Computed values

With rev-vdW-DF2, we obtain for ordered Sb2S0.5Se1.5Te in Cm, #8 (remark: doubtful) an electron effective mass of 0.27 m_e.

Calculations on Li2GaAlO4 in C2/m with DFT (LDA) yield an electron effective mass of 0.46 m_e.

With DFT-PBEsol, we obtain for Ti4Pt4Sn3Pb in P-43m an electron effective mass of 0.60 m_e.

With DFT (LDA), we obtain for yttrium(III) chloride in C2/m, #12 (remark: doubtful) an electron effective mass of 1.37 m_e.

Calculations on ordered Sn0.5Ge0.5S0.25Se0.75 in Pm, #6 with DFT (LDA) yield an electron effective mass of 0.21 m_e.

Calculations on MgZnSi2O6 in Cm with DFT (LDA) yield an electron effective mass of 0.36 m_e.

With PBE+D3, we obtain for ordered MgSn0.5Si0.5N2 in I-4, #82 an electron effective mass of 0.26 m_e.

Calculations on AlIn2Ga9Se3S9 in P31m, #157 with PBE+D3(BJ) yield an electron effective mass of 0.18 m_e.